ωB97M-V/SMD//B3LYP-D4 predicts that the aqueous cleavage of the Si-O bond of SiF3-OSi(OH)3 (a cluster model of SiO2) by H3PO4 (no further explicit waters, etchant at 1 mol/L, associative path) (remark: this method missed its lab check) has a Gibbs free energy barrier at 25 °C (largest rise from the reactants or any preceding minimum) of 56.2 kJ/mol, a base-10 logarithm of the per-bond Eyring rate in s⁻¹ at 25 °C and an etchant concentration of 1 mol L⁻¹ of 3.0 and a decimal logarithm of the second-order Eyring rate coefficient per bond in dm³ mol⁻¹ s⁻¹ at 25 °C and infinite dilution of 3.0.